| compound | system | method | remark | result |
|---|---|---|---|---|
| clean α-Al2O3(0001) slab | N atom (bonded to H and 2 C, and to Al of the surface) of intact adsorbed HNEt2, coverage 0.73 per nm² | PBEsol ΔSCF on r2SCAN+rVV10 geometries | not checked against measurements | core-level N 1s binding-energy shift (relative to N bonded to H and 2 C in gaseous HNEt2) 1.35 eV |
| (101)-oriented α-cristobalite SiO2 with a single-silanol surface concentration of 4.9 × 10¹⁴ cm⁻² | N atom (in C2H7NOSb; bonded to 2 C and Sb; accepting an H bond from O) of the adsorbed product of the step O-Sb(NMe2)2* + H2O → O-Sb(NMe2)(OH)* + HNMe2 (earlier: Sb(NMe2)3 binds at O-H and loses NMe2 as HNMe2), coverage 0.61 per nm² | r2SCAN ΔSCF on r2SCAN+rVV10 geometries | not checked against measurements; the product may have lower forms; less sure, as electrons probably drifted into a level that the hole pulls down | core-level N 1s binding-energy shift (relative to N bonded to 2 C and Sb in gaseous Sb(NMe2)3) 1.27 eV; final-state (screening) part of the N 1s shift (relative to N bonded to 2 C and Sb in gaseous Sb(NMe2)3) -0.42 eV |
| Ru(0001)-(1×1)-H with H in all fcc hollows | N atom (in C10H31N5Ta, which has no bond to the surface; bonded to H, 2 C and Ta) of reacted Ta(NMe2)5 (turned into C10H31N5Ta (with H from the slab, with no bond to the surface)), coverage 0.99 per nm² | PBEsol ΔSCF on r2SCAN+rVV10 geometries | not checked against measurements; other products may be lower; the hole is probably overscreened in this small cell; a charge-transfer final state, so the main line may lie higher | core-level N 1s binding-energy shift (relative to N bonded to 2 C and Ta in gaseous Ta(NMe2)5, a mean over 5 such atoms, after adding the adsorbate-free surface's work function) 2.71 eV |
| bare amorphous InGaZnO4 | N atom (in C8H24N4Ta; bonded to 2 C and Ta; N-C 1.45 to 1.46 Å, N-Ta 2.00 Å; one of 2 alike) of the adsorbed product of the step Ta(NMe2)5 → Ta(NMe2)4* + NMe2*, coverage 0.86 per nm² | HSE06 ΔSCF on r2SCAN+rVV10 geometries | not checked against measurements; one small patch, and a learned potential made the glass; the product may have lower forms | N 1s core-level shift referenced to N with 2 C neighbours and one Ta neighbour in Ta(NMe2)5 vapour, averaged over 5 such atoms 1.09 eV |